Calculated properties

MnFeF5 (space group C2/c); r²SCAN+U; energy of formation -2.8 eV/atom
ReFe3Si4 (space group P4/mmm); r²SCAN; computed band gap 0.0 eV
barium aluminum niobate(100) surface (space group Fm-3m); r²SCAN; surface energy 1.3 J/m2
NiGaO3 (space group P-1); Boltzmann equation in the hybrid HSE06 (remark: without scattering by spins); ratio of the best direction's lattice thermal conductivity to the worst's at 300 K by the Boltzmann equation in HSE06 1.47; lattice thermal conductivity in its worst direction at 300 K by the Boltzmann equation in HSE06 10.70 W/(m K); mean lattice thermal conductivity in HSE06 at 300 K 13.61 W/(m K)
AgZn2AlTe4 (space group I-42m); Boltzmann equation in r²SCAN+rVV10; share of the lattice thermal conductivity that is tunnelling between modes at 300 K by the Boltzmann equation in r2SCAN 1.99 %; ratio of the best direction's lattice thermal conductivity to the worst's at 300 K by the Boltzmann equation in r2SCAN 1.15; lattice thermal conductivity in its worst direction at 300 K by the Boltzmann equation in r2SCAN 4.08 W/(m K); mean width of the phonons, as a share of their frequency, at 300 K by the Boltzmann equation in r2SCAN 1.36 %; mean lattice thermal conductivity at 300 K by the Boltzmann equation in r2SCAN 4.47 W/(m K)
CuNbW2Te6 (space group Cmc2_1); r²SCAN; bulk modulus 56 GPa
BaPt3Zn2(10-10) surface (space group P6/mmm); r²SCAN; surface energy 1.2 J/m2
ZnIn2S4 (space group R3m); a photodiode's simulation (drift-diffusion, with HSE06's gap and carriers and r²SCAN+rVV10's spectrum); photodiode bandwidth 6.21 GHz; bandwidth-efficiency product 3.20 GHz; saturation current density 2473.2 A/cm²; quantum efficiency at 940 nm 52 %